compound & symmetry & case & expt. & functional & remark & result \\
\hline
Bi5 Sb1 Te9 & Cm & - & - & PBE+D3(BJ) & - & unit cell dimension a 7.564 angstrom; cell length b 13.10 angstrom; unit-cell parameter c 10.40 angstrom \\
Al2 Ir1 Pt1 & P4/mmm & - & - & LDA & - & DOS within ~0.2 eV of E$_{F}$ 0.242 states/eV per atom; mean carrier speed at the Fermi energy 8.576 10⁵ m/s \\
Al1 N4 Sc3 & C2/m & (010)-oriented surface, 6.2 Å thick & - & r²SCAN & - & ionization energy 3.60 eV \\
chalcopyrite AgGaS$_{2}$ & - & (110)-oriented surface, 5.9 Å thick & bulk AgGaS2 (I-42d): band gap = 2.7 eV & AM05 & - & computed bandgap energy 1.67 eV \\
monoclinic HfO$_{2}$ & - & (010)-oriented surface, 7.7 Å thick & HfO2 (phase not stated): electron affinity = 2.7 eV & GGA-PBE & - & EA 1.27 eV \\
Ge1 Si1 Ti1 & C2/c & (001)-oriented surface, 4.3 Å thick & - & GGA-PBEsol & - & vacuum work function 3.95 eV \\
Ba2F2ICl & P4mm & - & - & GGA-PBEsol & - & max. Γ phonon freq. (computed cell) 308.7 1/cm \\
Mg5Zn2O7 & C2/m & (100) surface, 9.4 Å film & - & r²SCAN & - & EA 2.17 eV \\
Pd1 Pt1 Si1 & I$\bar{4}$m2 & - & - & GGA-PBEsol & - & DOS within ~0.2 eV of E$_{F}$ 0.443 states/eV per atom; mean carrier speed at the Fermi energy 6.600 10⁵ m/s \\
Hf1 O9 Sr3 Ti2 & Cmmm & Bi atom occupying a Ti lattice site (Bi$_\text{Ti}$), on 1 of 4 sublattice sites & - & GGA-PBEsol & - & net spin magnetisation per cell 0.985 μB; largest single-site spin moment (m$_{max}$) 0.198 μB \\
Mg2 Ni3 P1 & R$\bar{3}$m & neutral missing P atom (v$_\text{P}$), periodic cell with 24 atoms & - & GGA-PBE & - & DOS within ~0.4 eV of E$_{F}$ 0.485 states/eV per atom \\
Hf1 O4 V1 & P2$_{1}$ & (100)-oriented surface, 9.6 Å thick & - & PET-OMat-S (machine-learned potential) & - & specific surface energy 1.20 J/m2 \\
Ni1 Pt1 & R$\bar{3}$m & (11$\bar{2}$0)-oriented surface, 6.7 Å thick & - & CHGNet 0.3.0 (machine-learned potential) & - & specific surface energy 1.48 J/m2 \\
Cd1 Zr3 & - & (111) surface slab, ca. 8 Å thick, outermost cadmium exchanged for thallium & - & GGA-PBEsol & - & computed bandgap energy 0.00 eV \\
Zn3As2P4 & P-43m & - & - & GGA-PBE & - & computed bandgap energy 0.00 eV \\
Ag5 Cl2 P1 S4 & Amm2 & Si atom occupying a P lattice site (Si$_\text{P}$), on 1 of 4 sublattice sites & - & GGA-PBE & doubtful: it includes the strain energy of another functional's geometry & substitutional energy -0.59 eV \\